Computed values

Formula, System, Method, Remark, Result
dissociation of CoOCl⁻ into CoCl⁻ and O in the gas phase, -, ωB97M-V//ωB97X-D3(BJ), "not checked against measurements; unsure, as CCSD(T) disagrees", fragmentation energy at 0 K 5.44 eV
hydrogen-terminated 4H-SiC(0001) with one Si-H bond per top-layer Si atom, "etch step (*C)3SiF + HF(g) → (*C)2SiF2 + *CH (HF breaking the Si-C back bond), simulation box with 0.98 nm² in-plane area", r²SCAN+rVV10, not checked against measurements; on the hexagonally stacked one of this polytype's two terraces, adsorption energy ΔE_ads of the unreacted species (more negative = more strongly bound) -0.25 eV; energy of the product state with respect to the non-interacting reactants 0.75 eV
gaseous CH2FBr, name: bromofluoromethane, B2GP-PLYP-D3(BJ)//ωB97X-D3(BJ), -, ionisation energy (vertical) 10.90 eV; ionization energy (adiabatic) 10.73 eV
amorphous In-Ga-Zn oxide (In:Ga:Zn = 2:1:2), "Ga atom (neighbours O at 1.86, 1.89 and 1.90 Å; H at 1.53 Å; nearest metal In at 2.96 Å; 1.53 Å from the defect) at an O vacancy holding two H (charge 0; as two H on metals; the missing O was bonded to 3 In and 1 Ga; nearest metals Ga at 1.9 Å, In at 2.3 Å, In at 2.6 Å, In at 2.6 Å and Ga at 3.3 Å)", r²SCAN ΔSCF, not checked against measurements; a learned potential made the glass, Ga 2p core-level binding energy shift relative to the Ga average in the defect-free film 0.20 eV
amorphous InGaZnO4, "Zn atom (bonded to 4 O; 3.49 Å from the defect) at an O vacancy holding two H (charge 0; as two H on metals; the missing O was bonded to 2 Ga and 1 Zn; nearest metals Ga at 1.9 Å, Zn at 2.1 Å, Ga at 2.5 Å, Ga at 3.1 Å and Zn at 3.4 Å)", LAK on r²SCAN geometries, such values missed their lab check; a learned potential made the glass, ⁶⁷Zn quadrupole coupling constant (C_Q) 17.0 MHz
amorphous SiOₓ with x = 1.75, -, r²SCAN+rVV10, the glass is a bond-switching model, mass density 2.28 g/cm3
fluorinated α-phase Al2O3(0001) with 15.3 F per square nanometre, "reaction Al(NH3)2* + 3 F* → Al vacancy + AlF3(NH3)2(g) at a top Al atom (originally bonded to 3 O and 3 F), periodic surface cell, 1.37 nm² in area", ωB97M-V//r²SCAN+rVV10, not checked against measurements, ΔE_des of the etch product 2.44 eV
"isolated Mo_ad on Ta(110) (biaxial tension, ε = 1.5%)", -, transition-state theory on r²SCAN+rVV10, not checked against measurements, single-path hopping rate in the most favorable direction at 25 °C 12 s⁻¹; single-path hopping rate in the most favorable direction at 100 °C 2300 s⁻¹; single-path hopping rate in the most favorable direction at 250 °C 930000 s⁻¹; single-path hopping rate in the most favorable direction at 400 °C 2.6e+07 s⁻¹
the gas-phase dissociative electron attachment e⁻ + 4-MeC6H4NH2 → C6H6N (SMILES Nc1cc[c]cc1) + CH3⁻, parent molecule: 4-methylaniline, r²SCAN-D4//ωB97X-D3(BJ), not checked against measurements, thermodynamic threshold (T = 0 K) 4.19 eV
gaseous Ni(CO)2(PH3), name: dicarbonyl(phosphine)nickel, CCSD(T)//ωB97X-D3(BJ), not checked against measurements; a large triples correction, ionisation energy (vertical) 8.08 eV; ionization energy (adiabatic) 7.49 eV
anatase TiO2 with 1 La for Ti and 1 F for O in 8 formula units, "lowest arrangement found, stress-free, space group Cm, the ideal anatase cell's axes a ≤ b, single domain at 0 K and fixed strain", DFT-LDA, "the same calculation in r2SCAN+rVV10 missed its lab check; a very soft mode makes the permittivity uncertain along one axis; functionals give different space groups; the cell is polar, so this may be a frozen ferroelectric's response", ⟨ε_s⟩ 46.0; static dielectric constant ε_0 in the a direction 31.7; b-axis static dielectric constant 80.3; static permittivity parallel to the c axis 26.0
5-cation-layer free-standing (111) slab of cubic P-43m ZrO2, surface loading of 4 H2O for every 45 Å² of each face, r²SCAN+rVV10, "not checked against measurements; the film left that phase as it relaxed, and what it became depends on the search; some molecules are loosely bound and turn easily; sensitive to the arrangement of H", mean bond distance of OH bridging 3 cations on the side with the lower vacuum level 2.36 Å; average Bader charge q(OH) at sites with 3 nearest-neighbour cations on the face of lower vacuum level -0.72 e; mean bond distance of H2O attached to 1 cation on the side with the lower vacuum level 2.45 Å; avg. Bader charge of 1-fold cation-coordinated H2O on the slab face with lower E_vac -0.02 e
gas-phase dissociation ZnEt2(PMe3) → ZnEt(PMe3) + C2H5, -, B2GP-PLYP-D3(BJ)//ωB97X-D3(BJ), not checked against measurements, BDE at 0 K 2.80 eV
Rh(211) surface under thermal ALD of Rh with [RhCl(CO)2]2 and H2 supplied in turn, "doses: 10 Pa for 2 s then 100 Pa for 10 s, with 5 s purges", a mean-field microkinetic model on optB88-vdW//rev-vdW-DF2 (worse than guessing on published processes), "this model missed its lab check; every site acts as a step edge in the model; the model has no sink for the precursor's carbon, so any that stays limits growth; self-limited growth", net growth per cycle (GPC) of Rh at 100 °C 3.3 atoms/nm²; net growth per cycle (GPC) of Rh at 200 °C 5.4 atoms/nm²
Ni-for-Se substitution in a freestanding monolayer of InSe, -, HSE06 hybrid DFT, -, thermodynamically stable charge state with the Fermi level at mid-gap 0.00 e; highest stable charge state 1 e; minimum stable defect charge q_min -1 e
gas-phase reaction InMe2(vinyl) → InMe2 + vinyl, -, ωB97M-V//PBE0-D3(BJ), not checked against measurements, BDE at 298 K 304.0 kJ/mol; reaction Gibbs free energy at 298 K and 1 bar 253 kJ/mol; reaction Gibbs free energy at 500 K and 1 bar 218 kJ/mol; reaction Gibbs free energy at 700 K and 1 bar 182 kJ/mol